YScPt$_4$Al$_2$ (P-6m2), Sn dopant on an Al site (Sn$_\text{Al}$), 1 out of 8
functional: AM05
density of states within about 0.4 eV of the Fermi level: 0.500 states/eV per atom

Zr$_4$NiGe (I422)
functional: HSE06
density of states within about 0.4 eV of the Fermi level: 0.835 states/eV per atom

TiMo$_3$S$_7$Se (Pm), neutral S vacancy (V$_\text{S}$) (site 3 of 7), periodic cell with 24 atoms
functional: LDA
density of states within about 0.4 eV of the Fermi level: 0.238 states/eV per atom

YRuZn$_2$ (I4/mmm)
functional: HSE06
density of states within about 0.4 eV of the Fermi level: 0.271 states/eV per atom

ScCrO$_4$ (I4$_1$/amd), Mn dopant on a Cr site (Mn$_\text{Cr}$), 1 out of 6
functional: HSE06
density of states within about 0.4 eV of the Fermi level: 0.001 states/eV per atom
net spin moment of the cell: 7 μB
largest spin moment on one atom: 1.629 μB

WTiMo2S8 (Pmm2), neutral Mo vacancy (site 1 of 2), 24-atom cell
functional: HSE06+D3(BJ)
density of states within about 0.4 eV of the Fermi level: 0.384 states/eV per atom

Ba$_2$Pd$_3$AuSn$_4$ (P-4m2), neutral Sn vacancy (V$_\text{Sn}$) (site 1 of 3), periodic cell with 30 atoms
functional: r2SCAN+D3(BJ)
density of states within about 0.4 eV of the Fermi level: 0.536 states/eV per atom

TiCoGe (Pnma), Si dopant on a Ge site (Si$_\text{Ge}$), 1 out of 8
functional: HSE06
density of states within about 0.4 eV of the Fermi level: 0.457 states/eV per atom